DFT results

With r2SCAN+rVV10, we obtain for I-42d ZnSnP2(110) on I-42d CuGaSe2(110) a work of separation per unit area of 1.56 J/m2, a shortest interatomic distance across the interface of 2.21 Å and an interface dipole Δ of -0.0202 eV. With r2SCAN+rVV10, we obtain for RuAl(110) on AlF3(01−12) (rhombohedral trifluoride structure) (remark: this method failed a lab check: a work of adhesion's change between two substrates) an interface separation energy of 0.420 J/m2, a metal–substrate work of adhesion Wa (not exceeding 2σ_metal) of 0.417 J/m2 and an equilibrium contact angle of 148 deg. Calculations on cubic SrF2(110)/tetragonal AlInP2(100) [zincblende (110)] with r2SCAN+rVV10 yield a work of separation per unit area of 1.18 J/m2, a shortest interatomic distance across the interface of 1.80 Å and an interface dipole Δ of -3.25 eV. Calculations on cubic CsF(100)/cubic Y2O3(110) with r2SCAN+rVV10 yield a work of separation per unit area of 0.803 J/m2, a shortest interatomic distance across the interface of 2.22 Å and an interface dipole Δ of -1.42 eV. With r2SCAN+rVV10, we obtain for orthorhombic AlGaN2(100) [wurtzite (11-20)]/orthorhombic K2S3(010) a work of separation per unit area of 0.912 J/m2, a shortest interatomic distance across the interface of 1.71 Å and an interface dipole Δ of -0.0358 eV. With r2SCAN+rVV10, we obtain for body-centered cubic K(100)/cubic LiCl(100) (remark: this method failed a lab check: work of separation) a work of separation per unit area of 0.110 J/m2. Calculations on face-centered cubic Al(100)/orthorhombic SrZrO3(010), fit 3 with r2SCAN+rVV10 (remark: this method failed a lab check: work of separation) yield a work of separation per unit area of 1.27 J/m2. With r2SCAN+rVV10, we obtain for P4/nmm LiOH(001) on Pnma Sr3SiO(010) a work of separation per unit area of 0.657 J/m2, a shortest interatomic distance across the interface of 1.61 Å and an interface dipole Δ of -1.60 eV. Calculations on rhombohedral AlF3(0001)/rhombohedral ZnSnF6(01-12), fit 2 with r2SCAN+rVV10 yield a work of separation per unit area of 0.971 J/m2, a shortest interatomic distance across the interface of 1.70 Å and an interface dipole Δ of 0.921 eV. With r2SCAN+rVV10, we obtain for α-Co2Si(001)/orthorhombic Cu3AsS4(010) (remark: this method failed a lab check: work of separation) a work of separation per unit area of 2.30 J/m2. Calculations on cubic ZnS(110)/rhombohedral ZnSnF6(01-12) with r2SCAN+rVV10 yield a work of separation per unit area of 0.575 J/m2, a shortest interatomic distance across the interface of 2.05 Å and an interface dipole Δ of -1.25 eV. Calculations on the interface between Pt(001) and La2O3(0001) (A-type sesquioxide structure) with r2SCAN+rVV10 (remark: this method failed a lab check: a work of adhesion's change between two substrates) yield an interface separation energy of 1.41 J/m2, a metal–substrate work of adhesion Wa (not exceeding 2σ_metal) of 1.41 J/m2 and an equilibrium contact angle of 116 deg.